Computed values

Formula & Case & Functional & Remark & Result \\
\hline
a-InGaZnO (In:Ga:Zn = 2:3:1) & O vacancy (charge +1; the missing O was bonded to 1 In and 2 Ga; nearest metals Ga at 1.8 Å, In at 1.9 Å, Ga at 2.8 Å, Ga at 3.2 Å and Ga at 3.6 Å) & HSE06 on r2SCAN geometries & not checked against measurements; a learned potential made the glass; this form is never the stable one in HSE06 & second-moment width √M2 of the full In, Ga and H ESR hyperfine envelope 217.7 mT; rms width of the whole ESR spectrum from In, Ga and H hyperfine coupling with the dominant nucleus omitted 43.0 mT; spin participation number divided by the number of atoms in the cell (N ≈ 170) 0.042 \\
amorphous InGaZnO4 (cooled at 270 K/ps) & interstitial H (charge 0; as H on metal; nearest metals Zn at 1.7 Å, Ga at 2.4 Å, Zn at 2.5 Å, Ga at 2.8 Å and In at 3.0 Å) & r²SCAN & not checked against measurements; a learned potential made the glass; the structure isn't a minimum in HSE06; this form is never the stable one in HSE06 & second-moment width √M2 of the full In, Ga and H ESR hyperfine envelope 17.9 mT; rms width of the whole ESR spectrum from In, Ga and H hyperfine coupling with the dominant nucleus omitted 7.6 mT; spin participation number divided by the number of atoms in the cell (N ≈ 170) 0.033 \\
amorphous In-Ga-Zn oxide (In:Ga:Zn = 5:1:6) & O vacancy holding one H (charge 0; as H on metal; the missing O was bonded to 2 In and 2 Zn; nearest metals In at 1.8 Å, In at 2.0 Å, In at 2.5 Å, Zn at 2.5 Å and Zn at 2.8 Å) & HSE06 on r2SCAN geometries & not checked against measurements; a learned potential made the glass; it may ionize in a larger cell; this form is never the stable one in HSE06 & second-moment width √M2 of the full In, Ga and H ESR hyperfine envelope 305.6 mT; rms width of the whole ESR spectrum from In, Ga and H hyperfine coupling with the dominant nucleus omitted 86.2 mT; spin participation number divided by the number of atoms in the cell (N ≈ 160) 0.058 \\
amorphous In-Ga-Zn oxide (In:Ga:Zn = 3:2:1) & O vacancy holding one H (charge 0; as H on metal; the missing O was bonded to 2 In and 1 Ga; nearest metals Ga at 1.9 Å, In at 2.0 Å, In at 2.3 Å, Ga at 3.3 Å and Zn at 3.4 Å) & HSE06 on r2SCAN geometries & not checked against measurements; a learned potential made the glass; it may ionize in a larger cell; this form is never the stable one in HSE06 & second-moment width √M2 of the full In, Ga and H ESR hyperfine envelope 128.6 mT; rms width of the whole ESR spectrum from In, Ga and H hyperfine coupling with the dominant nucleus omitted 26.0 mT; spin participation number divided by the number of atoms in the cell (N ≈ 170) 0.028 \\